DFT results

AlSb (space group F-43m), recoiling Al atom, bonded to 4 Sb, 144-atom cell at 0 K, kicked along [-1 1 0.2], 43° from pointing at a bonded neighbour, on a line that passes 0.6 Å from the Al atom 4.3 Å ahead, one trajectory after a recoil of 9.95 eV by HSE06 on r2SCAN geometries (remark: not checked against measurements) → E_stored (relaxed defect configuration) 4.93 eV
CH₂C(O)CHCCH(ads) → CH₂C(O)CHCC(ads) + H(ads) on Al-terminated NiAl(100) by rev-vdW-DF2 (remark: not checked against measurements) → reaction energy with each species adsorbed separately 0.36 eV
solid Cr(tBu-amd)2(C4H6N3) (C4H6N3 has SMILES Cc1n[n-]c(C)n1), molecular crystal, space group C2/c, 2 formula units per primitive cell by r2SCAN-D4//rev-vdW-DF2 (remark: the same calculation in rev-vdW-DF2 missed its lab check on differences between like compounds; melting and decomposition are ignored; this method overstates metal-organics' vapor pressures, on average over tenfold) → log10(p_vap/Pa) at 25 °C -3.5, log10(p_vap/Pa) at 150 °C 3.0, log10(p_vap/Pa) at 200 °C 4.6, log10(p_vap/Pa) at 250 °C 5.9, T_subl at p_sat = 1 Torr 401 K
Ir (iridium) (space group Fm-3m), Mn-N pair (Mn on Ir's site and interstitial N), supercell size: 108 sites by r2SCAN meta-GGA → Mn–N distance in the lowest-energy configuration found 1.80 Å
amorphous oxide of In and Ga in the atomic ratio 2:1, O atom (bonded to 3 In and 1 Ga at 1.87 to 2.43 Å), defect-free quenched configuration #3 by r2SCAN meta-GGA (remark: such values missed their lab check; a learned potential made the glass) → ¹⁷O QCC (C_Q) 3.52 MHz, η (EFG) 0.28
hydrogenated amorphous silicon carbide (a-SiC:H, 42 at.% H, Si₄₀C₄₄H₆₀ cell), reaction Si-CH3 + CH3OH → Si-OCH3 + CH4 of one molecule with one Si-CH3 bond, at one 1.89 Å Si–C bond chosen for a low-energy product, with the attacked Si bonded to 4 C and the leaving C bonded to 3 H and 1 Si at 104°, 109° and 122° to the bond by transition-state theory on r2SCAN+rVV10 (remark: not checked against measurements; the glass is a bond-switching model; may be several orders of magnitude too high; no tunnelling or back reaction) → log10 of the rate constant in s⁻¹ from the pre-reaction complex at 25 °C -29.5, log10 per-bond rate (s⁻¹, equilibrated with 1 bar of gas, 25 °C) -34.6
short-circuited TiN(111)/Al₀.₆₇Sc₀.₃₃N(0001)/TiN(111) capacitor with a wurtzite film and Ti-terminated electrodes, 8 cation planes, ordered zigzag-chain alloy, strained rock-salt TiN (film lattice), abrupt monodomain, Pt replacing the metal of the top electrode's first plane, P toward the top interface by PBEsol on r2SCAN+rVV10 geometries (remark: not checked against measurements; the electrode is strained by up to 5.6%; an electrode reconstructed) → out-of-plane electric field in the film (negative when opposite to the polarization) 8.5 MV/cm
amorphous In-Ga-Zn oxide (In:Ga:Zn = 2:3:1), Ga atom (with a share of the trapped electrons; neighbours O at 1.88, 1.88 and 1.91 Å; nearest metal In at 2.58 Å; 3.11 Å from the defect) at an O vacancy holding one H (charge -1; as H on metal; the missing O was bonded to 3 In; nearest metals In at 1.8 Å, In at 2.3 Å, In at 2.5 Å, Zn at 2.9 Å and Ga at 3.0 Å) by r2SCAN ΔSCF (remark: not checked against measurements; a learned potential made the glass; metals trap two of the electrons, and in HSE06 such forms are almost never as stable as charge +1; without the cell's charged background, about 0.2 eV higher per unit of positive charge) → Ga 2p BE shift vs. mean Ga BE of the defect-free film -0.41 eV